DFT results

[r2SCAN+U] calcium iron fluoride CaFeF4 (#15): distance between the nearest iron and fluorine atoms = 2.00 Å, distance between the nearest calcium and fluorine atoms = 2.29 Å
[r2SCAN+U] sodium manganese oxide Na8Mn4O11 (#1): distance between the nearest manganese and oxygen atoms = 1.90 Å, distance between the nearest sodium and oxygen atoms = 2.22 Å
[r2SCAN] Ag3In4 intermetallic (#147): shortest Ag–Ag distance = 2.78 Å, distance between the nearest silver and indium atoms = 2.86 Å
[r2SCAN] gadolinium cobalt phosphide GdCo3P2 (#59): distance between the nearest cobalt and phosphorus atoms = 2.15 Å, distance between the nearest gadolinium and phosphorus atoms = 2.81 Å
[r2SCAN+rVV10] C14H12F12I2N2 (P-1): distance between the nearest carbon and hydrogen atoms = 1.09 Å, distance between the nearest carbon and nitrogen atoms = 1.15 Å, distance between the nearest carbon and fluorine atoms = 1.34 Å, distance between the nearest carbon and iodine atoms = 2.17 Å
[r2SCAN+U] huntite-type TbCr3(BO3)4: distance between the nearest boron and oxygen atoms = 1.37 Å, distance between the nearest chromium and oxygen atoms = 1.96 Å, distance between the nearest terbium and oxygen atoms = 2.34 Å
[r2SCAN] Ca2BN2 (#139): distance between the nearest boron and nitrogen atoms = 1.35 Å, distance between the nearest calcium and nitrogen atoms = 2.45 Å
[r2SCAN] AcAlRuO6 (P-31c): distance between the nearest aluminum and oxygen atoms = 1.90 Å, distance between the nearest ruthenium and oxygen atoms = 1.91 Å, distance between the nearest actinium and oxygen atoms = 2.53 Å
[r2SCAN] Ba2Sr3Ag4 intermetallic (#14): shortest Ag–Ag distance = 2.89 Å, distance between the nearest strontium and silver atoms = 3.29 Å, distance between the nearest barium and silver atoms = 3.56 Å
[r2SCAN] Hf2Ni9Ga intermetallic (#123): distance between the nearest nickel and gallium atoms = 2.48 Å, shortest Ni–Ni distance = 2.48 Å, distance between the nearest hafnium and nickel atoms = 2.59 Å
[r2SCAN] HfTi2Pd4As4 (Pm): distance between the nearest palladium and arsenic atoms = 2.43 Å, distance between the nearest titanium and arsenic atoms = 2.63 Å, distance between the nearest hafnium and arsenic atoms = 2.64 Å
[r2SCAN] CoNi2Pd6 (Fmmm): distance between the nearest nickel and palladium atoms = 2.58 Å, distance between the nearest cobalt and palladium atoms = 2.59 Å
[r2SCAN+rVV10] Ba3Zn2Bi4 intermetallic (#12): distance between the nearest zinc and bismuth atoms = 2.81 Å, distance between the nearest barium and bismuth atoms = 3.51 Å
[r2SCAN] La2InGa (P4/mmm): distance between the nearest lanthanum and gallium atoms = 3.28 Å, distance between the nearest lanthanum and indium atoms = 3.41 Å
[r2SCAN] iron antimonide Fe2Sb (#129): shortest Fe–Fe distance = 2.48 Å, distance between the nearest iron and antimony atoms = 2.70 Å
[r2SCAN+rVV10] rubidium lithium osmium chloride RbLiOsCl6 (#149): distance between the nearest osmium and chlorine atoms = 2.34 Å, distance between the nearest lithium and chlorine atoms = 2.51 Å, distance between the nearest rubidium and chlorine atoms = 3.23 Å
[r2SCAN] Ca3CuZn intermetallic (#12): shortest Cu–Cu distance = 2.41 Å, shortest Zn–Zn distance = 2.52 Å, distance between the nearest calcium and copper atoms = 2.98 Å
[r2SCAN] Sc6SbP3S2 (#12): distance between the nearest scandium and phosphorus atoms = 2.57 Å, distance between the nearest scandium and sulfur atoms = 2.66 Å, distance between the nearest scandium and antimony atoms = 2.81 Å
[r2SCAN] MgAu4Al2 intermetallic (#194): distance between the nearest gold and aluminum atoms = 2.56 Å, distance between the nearest magnesium and gold atoms = 2.61 Å
[r2SCAN+rVV10] rubidium silver hafnium selenide Rb2Ag2HfSe4 (#21): distance between the nearest hafnium and selenium atoms = 2.53 Å, distance between the nearest silver and selenium atoms = 2.66 Å, distance between the nearest rubidium and selenium atoms = 3.56 Å
[r2SCAN] Na3Th(PO4)(P2O7) (#2): distance between the nearest phosphorus and oxygen atoms = 1.50 Å, distance between the nearest sodium and oxygen atoms = 2.25 Å, distance between the nearest thorium and oxygen atoms = 2.34 Å
[r2SCAN] Co2Ni4Pd3 intermetallic (#12): shortest Ni–Ni distance = 2.45 Å, distance between the nearest cobalt and nickel atoms = 2.47 Å, distance between the nearest cobalt and palladium atoms = 2.51 Å, shortest Pd–Pd distance = 2.59 Å
[r2SCAN] holmium gold oxide Ho3AuO6 (#2): distance between the nearest gold and oxygen atoms = 1.99 Å, distance between the nearest holmium and oxygen atoms = 2.20 Å
[r2SCAN] SrRh2Ga2 intermetallic (#139): distance between the nearest rhodium and gallium atoms = 2.46 Å, distance between the nearest strontium and rhodium atoms = 3.34 Å
[r2SCAN+rVV10] Ba2AgS2I2 (#139): distance between the nearest silver and sulfur atoms = 2.46 Å, distance between the nearest barium and sulfur atoms = 3.22 Å, distance between the nearest silver and iodine atoms = 3.37 Å
[r2SCAN] HfZrRu intermetallic (#107): distance between the nearest hafnium and ruthenium atoms = 2.79 Å, distance between the nearest zirconium and ruthenium atoms = 2.83 Å
[r2SCAN] Mg3CoNi2 intermetallic (#227): distance between the nearest cobalt and nickel atoms = 2.41 Å, distance between the nearest magnesium and nickel atoms = 2.77 Å
[r2SCAN+rVV10] RbYZnS3 (Cmcm): distance between the nearest zinc and sulfur atoms = 2.30 Å, distance between the nearest yttrium and sulfur atoms = 2.74 Å, distance between the nearest rubidium and sulfur atoms = 3.34 Å
[r2SCAN] lithium iron palladium oxide Li2FePd3O8 (#166): distance between the nearest lithium and oxygen atoms = 2.02 Å, distance between the nearest palladium and oxygen atoms = 2.02 Å, distance between the nearest iron and oxygen atoms = 2.03 Å
[r2SCAN] yttrium zirconium arsenide YZrAs2 (#166): distance between the nearest zirconium and arsenic atoms = 2.76 Å, distance between the nearest yttrium and arsenic atoms = 2.87 Å
[r2SCAN+rVV10] thallium lead uranium selenide Tl2Pb3USe6 (#12): distance between the nearest uranium and selenium atoms = 2.83 Å, distance between the nearest lead and selenium atoms = 2.93 Å, distance between the nearest thallium and selenium atoms = 3.17 Å
[r2SCAN] actinium ruthenium oxide Ac2RuO5 (#87): distance between the nearest ruthenium and oxygen atoms = 1.92 Å, distance between the nearest actinium and oxygen atoms = 2.49 Å